According to rVV10, rhombohedral PbSnSe$_2$ (space group R3m) (remark: doubtful) has a conduction-band effective mass of 0.23 m₀.
According to r²SCAN, the (100) surface of RuIr5 (space group Cmmm) (7.6 Å film) has a surface energy γ of 3.28 J m⁻².
At the TPSS level, a two-dimensional crystal of monoclinic diindium trisulfide (In$_2$S$_3$) (space group Cm) (1L nanosheet) (remark: doubtful) shows an EA of 4.92 eV.
According to LDA, monoclinic Zr$_6$MoAg (space group C2/m) (remark: doubtful: it includes the strain energy of another functional's geometry) has an enthalpy of formation of -0.02 eV per atom.